MgTiO2F2 (Cmmm, No. 65)
functional: r2SCAN
net magnetization: 0.00 Bohr magnetons per atom

ordered Mg0.5Cd0.5As2 (F222, No. 22), carriers: holes, per-atom: 0.1
functional: r2SCAN
r2SCAN superconducting transition temperature at a doping of 0.1 holes per atom: 8.9 K
Tc (anisotropic, r2SCAN, 0.1 holes/atom): 9.9 K
e-ph coupling parameter for 0.1 doped holes per atom using the r²SCAN functional: 1.21
r2SCAN ωln for hole doping of 0.1 per atom: 8.2 meV